DFT results

| crystal | system | method | remark | result |
|---|---|---|---|---|
| Zr(NMe2)4 adsorbed on Ru(0001), with a quarter layer of O in hcp hollows (2×2) | 0.99 intact molecules per nm² | r2SCAN+rVV10 | - | net Bader charge on the adsorbate 0.31 e; work function change on adsorption -1.44 eV |
| CH3F adsorbed on amorphous SiO2 with 4.1 OH per nm² | coverage 0.69 per nm², intact | r2SCAN+rVV10 | one small patch, and a learned potential made the glass; the surface is metastable, as it has a lower form | net Bader charge on the adsorbate 0.01 e; vacuum level shift on adsorption 0.14 eV |
| MoO2(CH3)Br adsorbed on the Mo(321) surface | - | rev-vdW-DF2 | some starts fell apart, so it may be short-lived | net Bader charge on the adsorbate -2.14 e; work function change on adsorption (one adsorbate per 1.11 nm²) 0.00 eV; highest harmonic wavenumber of the adsorbate 2985 cm-1 |
| Ir* on Ir(111) in the presence of 3.9 preadsorbed I* per nm² | slab cell with a surface area of 1.03 nm² | rev-vdW-DF2 | - | net Bader charge on the adsorbate -0.07 e; work function change on adsorption 0.30 eV; highest harmonic wavenumber of the adsorbate 134 cm-1 |
| SiPh(OMe)3 adsorbed on hydroxylated α-Al2O3(0001), with 15.3 bridging OH per nm² | 0.73 intact molecules per nm² | r2SCAN+rVV10 | - | net Bader charge on the adsorbate 0.03 e; vacuum level shift on adsorption -0.39 eV |
| Hf(MeCp)2Me(OMe) adsorbed on amorphous HfO2 with 6.7 OH per nm² | 0.42 intact molecules per nm² | r2SCAN+rVV10 | one small patch, and a learned potential made the glass | net Bader charge on the adsorbate 0.02 e; vacuum level shift on adsorption -0.07 eV |
| BHOC(CF3)(CHC(CF3)(O))(ads) on Rh(211) | - | rev-vdW-DF2 | some starts fell apart, so it may be short-lived | net Bader charge on the adsorbate -0.73 e; work function change on adsorption (one adsorbate per 1.78 nm²) 0.45 eV; highest harmonic wavenumber of the adsorbate 3041 cm-1 |
| CH3O on the mixed nitrogen/titanium-terminated TiN (100) surface | - | rev-vdW-DF2 | - | net Bader charge on the adsorbate -0.58 e; work function change on adsorption (one adsorbate per 1.07 nm²) 0.17 eV; highest harmonic wavenumber of the adsorbate 2933 cm-1 |